Crystal & Symmetry & Theory & Formation energy [eV/atom] \\
\hline
NaBa₃O₂ & Cmcm, orthorhombic & r2SCAN+rVV10 & -1.84 \\
BiSb₃ & R3̄m, rhombohedral & r2SCAN+rVV10 & 0.00 \\
Ti3VRu4 & Pmmm & r2SCAN & -0.70 \\
La4Au2O9 & Pbcn & r2SCAN & -2.63 \\
Ca₄Zn₃ & R3̄m, rhombohedral & r2SCAN & -0.16 \\
La₆CoIrPt₂ & R3, rhombohedral & r2SCAN & -0.66 \\
HfCuAuZn & F4̄3m, cubic & r2SCAN & -0.32 \\
LuNiGe₂ & Immm, orthorhombic & r2SCAN & -0.66 \\